tetragonal Al4Cu3Co (space group #123), (110) face, 4.1 Å thick film / MACE-MPA-0 (machine-learned potential) / surface energy γ: 1.25 J/m²
monoclinic CdGePAs (space group #9), (010) face, 16.5 Å thick film / N12 (remark: doubtful: it includes the strain energy of another functional's geometry) / surface energy γ: 0.53 J/m²
monoclinic Pt2GeSi2 (space group #11), (010) face, 5.4 Å thick film / PET-MAD-S 1.6 (machine-learned potential) / surface energy γ: 1.32 J/m²
RuRh2 (space group P-3m1), (11-20) surface, 4.0 Å film / DFT-PBEsol / surface energy γ: 2.94 J/m²
GeO2 (space group C2/m), (001) surface, 10.5 Å film / SevenNet-0+D3(BJ) (machine-learned potential) / surface energy γ: 0.75 J/m²
Sc5Ir4Ga (space group P4/mmm), (110) surface, 4.5 Å film / DFT-PBEsol / surface energy γ: 1.65 J/m²
orthorhombic Pt2YLa (space group #38), (110) face, 10.2 Å thick film / hybrid DFT (HSE06) (remark: doubtful: it includes the strain energy of another functional's geometry) / surface energy γ: 0.98 J/m²
ScPd5Zn4 (space group P4/mmm), (101) surface, 9.3 Å film / DFT (r2SCAN) / surface energy γ: 1.58 J/m²
rhombohedral Sc2SiSe (space group #166), (11-20) face, 3.8 Å thick film / DFT-PBEsol / surface energy γ: 1.23 J/m²
monoclinic InPdCa4 (space group #15), (100) face, 8.5 Å thick film / PET-MAD-S 1.6 (machine-learned potential) / surface energy γ: 0.65 J/m²
Pd3InSn2 (space group Cmcm), (100) surface, 12.2 Å film / HISS (remark: doubtful: it includes the strain energy of another functional's geometry) / surface energy γ: 1.10 J/m²
TlI3 (space group Pnma), (001) surface, 14.4 Å film / WC (remark: doubtful: it includes the strain energy of another functional's geometry) / surface energy γ: 0.11 J/m²
tetragonal BiSc2O (space group #129), (001) face, 8.3 Å thick film / DFT (r2SCAN) / surface energy γ: 0.54 J/m²
tetragonal Pt3Co2 (space group #139), (110) face, 7.6 Å thick film / mBEEF (remark: doubtful: it includes the strain energy of another functional's geometry) / surface energy γ: 1.98 J/m²
tetragonal Ag8Sc (space group #139), (110) face, 12.2 Å thick film / HISS (remark: doubtful: it includes the strain energy of another functional's geometry) / surface energy γ: 0.81 J/m²
HfTi4C5 (space group I4/mmm), (110) surface, 6.6 Å film / DFT (r2SCAN) / surface energy γ: 1.76 J/m²
TiAl2 (space group P63/mmc), (10-10) surface, 8.8 Å film / r2SCAN+rVV10 / surface energy γ: 1.83 J/m²
tetragonal CoTa8 (space group #139), (110) face, 20.3 Å thick film / hybrid DFT (HSE06) (remark: doubtful: it includes the strain energy of another functional's geometry) / surface energy γ: 2.74 J/m²
monoclinic OsK2Br6 (space group #12), (110) face, 5.9 Å thick film / DFT-PBEsol / surface energy γ: 0.07 J/m²
tetragonal Zn5Hf4Ca (space group #123), (110) face, 7.0 Å thick film / DFT (LDA) (remark: doubtful: it includes the strain energy of another functional's geometry) / surface energy γ: 1.94 J/m²
cubic Cr2WTa (space group #225), (110) face, 8.6 Å thick film / LDA (VWN) (remark: doubtful: it includes the strain energy of another functional's geometry) / surface energy γ: 3.42 J/m²
monoclinic Pd5Pt2 (space group #12), (001) face, 12.2 Å thick film / DFT (r2SCAN) / surface energy γ: 1.84 J/m²
monoclinic InZnCsP2 (space group #12), (100) face, 13.3 Å thick film / PET-OMat-S (machine-learned potential) / surface energy γ: 0.35 J/m²
KNaSmNbO5 (space group P4/nmm), (100) surface, 5.6 Å film / hybrid DFT (HSE06) (remark: doubtful: it includes the strain energy of another functional's geometry) / surface energy γ: 0.33 J/m²